amorphous SiO2 with 4.1 Si-CH3 per nm², N atom (in a molecule with no bond to the surface; bonded to C and N) of intact adsorbed 1,2,4-triazole, coverage 0.69 per nm² by PBEsol ΔSCF on r2SCAN+rVV10 geometries (remark: not checked against measurements; one small patch, and a learned potential made the glass) -> core-level N 1s binding-energy shift (relative to N bonded to C and N in gaseous triazole) -1.79 eV